Simulation summary

HSE06@PBE predicts that monoclinic gallium oxide(100) (17.9 Å slab) has a calculated bandgap of 3.96 eV. In experiments on bulk Ga2O3 (β, C2/m), the optical gap is 4.7 eV (single crystal, (100) face, UV transmission).

PBEsol gives the point defect S_{Mo}^{×} in MoReS2Te2 [Imm2, no. 44] (calculated in a cell of 24 atoms) a density of states within about 0.4 eV of the Fermi energy of 0.401 states/eV per atom.

r2SCAN+D3(BJ) gives the point defect V_{S}^{×} (site 3 of 7) in W4S7Te [P3m1, no. 156] (relative to the pure elements, supercell of 36 atoms) a defect formation energy of 3.66 eV.

PBE predicts that the point defect V_{N}^{×} (next to 6 Hf) in Hf3InN4 [Pm-3m, no. 221] (calculated in a cell of 32 atoms) has a mean radial shift ⟨Δr⟩ of the defect's first neighbours (negative if inward) of 0.010 Å and a displacement d_max of the most displaced host atom of 0.025 Å.

PBE gives the (010) facet of TiSi (titanium monosilicide) [Cmmm, no. 65] (8.2 Å slab) a density of states within about 0.2 eV of the Fermi energy of 0.847 states/eV per atom.

HSE06@PBE gives a freestanding sheet of Sn2SSe3 [Cm, no. 8] (3-layer) a calculated Eg (direct) of 1.462 eV.

PBE gives L12 Fe3Ni(111) [Pm-3m, no. 221] (8.1 Å slab) a magnetization M of 2.10 μB per atom.

PBE gives the (0001) surface of hcp Au [P63/mmc] (7.3 Å film) a surface formation energy of 0.67 J/m2. Measurements on Au (Fm-3m) find a mean surface energy of 1.41 J/m² (near melting point).

PBE predicts that zinc-blende aluminum antimonide(110) (4.4 Å slab) has an E_vac − E_CBM of 3.74 eV. As measured, it has an electron affinity of 3.65 eV (single crystal, (110) face, photoelectric threshold minus gap).

HSE06 gives Mg2SSe(11-20) [P3m1, no. 156] (10.3 Å slab) a valence band maximum below the vacuum level of 6.89 eV.

LDA predicts that InGaAl2N4 [Pm, no. 6] has a volume per atom of 11.6 Å³/atom.

r2SCAN predicts that a sheet of Sn2Pt2Se5S3 has a calculated bandgap of 1.01 eV.

PBEsol predicts that TiPt3Si4 [Pm, no. 6] has a density of states within about 0.4 eV of the Fermi energy of 0.497 states/eV per atom.

PW91 predicts that a sheet of BaSrF2I2 has a calculated bandgap of 4.46 eV.

PBEsol gives In6As5Sb(010) [Cm, no. 8] (13.1 Å slab) a valence band maximum below the vacuum level of 4.74 eV.

SCAN gives Pd5Pt3 [I4/mmm, no. 139] (remark: doubtful: it includes the strain energy of another functional's geometry) a mixing energy relative to Pt and Pd in the Fm-3m structure of -42.02 meV/atom.

PBE+D3(BJ) gives Hf2ZrS2Se4 [Cm, no. 8] (remark: doubtful) a conduction-band effective mass of 0.43 m0.

PBEsol gives Pb5Se4Te(110) [C2/m, no. 12] (8.2 Å slab) a surface formation energy of 0.43 J/m2.

HSE06 gives a (001) slab of AgCl (silver chloride) (roughly 11 Å in thickness, outermost Ag sites occupied by Na) a valence band maximum below the vacuum level of 5.65 eV.

LDA predicts that a freestanding sheet of ZrTiTe2P has a density of states within about 0.4 eV of the Fermi energy of 0.455 states/eV per atom.

LDA gives the point defect V_{N}^{×} (site 1 of 2) in β-silicon nitride (supercell of 28 atoms, under silicon-rich conditions) (remark: doubtful: it includes the strain energy of another functional's geometry) a defect formation energy of 3.75 eV.

r2SCAN predicts that YCoGa5 [P4/mmm, no. 123] has a density of states within about 0.4 eV of the Fermi energy of 0.308 states/eV per atom.

PBE predicts that AgAlSSe [Cc] has a ΔEf of -0.69 eV per atom.

PBEsol gives the (11-20) surface of ZrWN2 [P-6m2] (7.3 Å film) (remark: doubtful: it includes the strain energy of another functional's geometry) a surface formation energy of 1.23 J/m2.

r2SCAN predicts that PtPd5GeSi2 [P1, no. 1] has a density of states within about 0.4 eV of the Fermi energy of 0.218 states/eV per atom.

r2SCAN gives CsRbScInF6 [F-43m, no. 216] a hole effective mass (harmonic mean over directions) of 1.323 m0.

PBE predicts that Ge2SiN4 [Pm, no. 6] has a volume per atom of 12.1 Å³/atom.

PBE+D3(BJ) predicts that Te11Se [C2, no. 5] has a mixing energy relative to Te and Se in the P3121 structure of -0.624 meV/atom.

r2SCAN predicts that the (001) facet of IrSi (iridium monosilicide) [P213, no. 198] (9.5 Å slab) (remark: doubtful: it includes the strain energy of another functional's geometry) has a surface formation energy of 1.40 J/m2.

r2SCAN predicts that Sr4Te3S [Pm-3m] has a volume per atom of 35.4 Å³/atom.

PBE+D3(BJ) predicts that a sheet of Sn2S3Se [Pm] (2 layers) has a calculated bandgap of 0.98 eV.

PBE gives ScY2AlO6(11-20) [P-6m2, no. 187] (3.5 Å slab) a valence band maximum below the vacuum level of 5.91 eV.